First-principles data

CsCl-type potassium iodide, (110) slab, t_film = 6.1 Å by PBE → electron affinity χ 1.99 eV [measured: KI (Fm-3m): electron affinity = 1.1 eV]
GaNbS2Se2 in Pm, no. 6, v_S[0] defect (2-fold site), relative to the pure elements, supercell of 24 atoms by r2SCAN (remark: doubtful: it includes the strain energy of another functional's geometry) → E_f 0.92 eV
NiAs-type nickel(II) telluride in P63/mmc, no. 194, (11-20) slab, t_film = 6.0 Å by LDA → surface energy per unit area 0.77 J m-2
rock-salt AlAs in Fm-3m, neutral As vacancy, 54-atom cell, Al-rich by r2SCAN → E_f 0.33 eV
CuGaPCl in R3m, no. 160 by RPBE (remark: doubtful: it includes the strain energy of another functional's geometry) → formation energy from the elements -0.39 eV per atom
magnesium telluride in Cmc21, no. 36, As_Te defect, doped at 1 in 16, biaxially strained by +1.5% in the (10-10) plane by vdW-DF-cx → net μ_spin per cell 0.997 μB, largest single-site spin moment (m_max) 0.475 μB
TiNb2CN2 in I4mm, no. 107, N_i[0] defect, relative to the pure elements, supercell of 30 atoms by PBE → E_f 3.62 eV
ordered In0.6Ga0.4P0.2As0.8 in Imm2, no. 44 by PBE → formation energy from the elements -0.26 eV per atom